Simulation summary

MACE-MPA-0 (machine-learned potential) gives trigonal La3P2S in P-3m1 a lowest zone-center optical phonon frequency (negative if imaginary) of 75.04 cm^-1.
r2SCAN+D3(BJ) predicts that triclinic CuAlCOCl4 in P-1 (+0.5% [100] uniaxial strain) has a lowest zone-center optical phonon frequency (negative if imaginary) of 31.45 cm^-1.